crystal; symmetry; functional; remark; result
Mn3P; #182; HSE06; not the ground state; net spin moment 2.3 Bohr magnetons per atom
AgInPb5; #123; r²SCAN+SOC; -; average DOS within approximately ±0.2 eV of the Fermi level 0.484 states/eV per atom